First-principles data

r2SCANh run on rhombohedral Ba13Se9S3 (R3) finished: calculated electronic band gap = 0.14 eV
r2SCAN meta-GGA run on CsAg(NO3)F (P-6m2), (11-22) surface finished: surface energy σ = 0.22 J m⁻²
r2SCAN+U run on rhombohedral Co2O3 (dicobalt trioxide) (R-3c) finished: net magnetization = 0.00 μB per atom
r2SCAN meta-GGA run on BaIr2O6 (P-31m) finished: formation energy per atom = -1.41 eV per atom